Q: What does TM give for AgO4SbZn (I-4, no. 82)?
A: The calculated minimum vertical band gap is 0.689 eV.

Task: estimate the TASK result for CoGeMnZr (F-43m, no. 216) (biaxially strained by +3% in the (001) plane, cell otherwise fixed) (remark: doubtful: the gap is so narrow that the bands may be crossed or inverted).
Answer: calculated minimum vertical band gap 0.323 eV

Task: estimate the HSE06+D3(BJ) result for STe5Zn6 (Cm, no. 8) (under biaxial strain of +1% in the (001) plane).
Answer: calculated minimum vertical band gap 1.370 eV, E(ε) − E(0) 1.752 meV/atom and mean in-plane stress σ_∥ (positive = tensile) 1.088 GPa

Q: What does DFT-HSE06 give for RbSeO4 (P-1)?
A: The calculated minimum vertical band gap is 5.741 eV.